DFT results

1. polar Pca2_1 HfO2(111) slab between the (0001) faces of two ruthenium electrodes shorted together, 6 cation planes thick, hcp Ru strained to fit the film, abrupt single-domain model, polarization counted from cubic fluorite, with 1/2 O removed and 1/2 N added for each outermost cation at its top interface, polarized toward the top interface, at the interface that the polarization points toward: r2SCAN+rVV10 (remark: not checked against measurements) areal density of N(film)–Ru(electrode) contacts 13.4 per nm², minimum d(N–Ru) across the interface (film N, electrode Ru) 2.05 Å, average length of interfacial contacts between N atoms of the film and Ru atoms of the electrode 2.08 Å, areal density of O(film)–Ru(electrode) contacts 2.2 per nm², minimum d(O–Ru) across the interface (film O, electrode Ru) 2.15 Å, average length of interfacial contacts between O atoms of the film and Ru atoms of the electrode 2.15 Å
2. a shorted capacitor of wurtzite Al0.67Sc0.33N (0001) between Ru(0001) electrodes, 8 cation planes thick, ordered alloy with zigzag chains of the rarer cation, hcp Ru strained to fit the film, abrupt single-domain model, with 2/3 N added for each outermost cation at its top interface, polarized away from the top interface, at the interface that the polarization points away from: r2SCAN+rVV10 (remark: not checked against measurements) areal density of N(film)–Ru(electrode) contacts 25.3 per nm², minimum d(N–Ru) across the interface (film N, electrode Ru) 1.87 Å, average length of interfacial contacts between N atoms of the film and Ru atoms of the electrode 2.02 Å, areal density of Sc(film)–Ru(electrode) contacts 10.9 per nm², minimum d(Sc–Ru) across the interface (film Sc, electrode Ru) 3.01 Å, average length of interfacial contacts between Sc atoms of the film and Ru atoms of the electrode 3.47 Å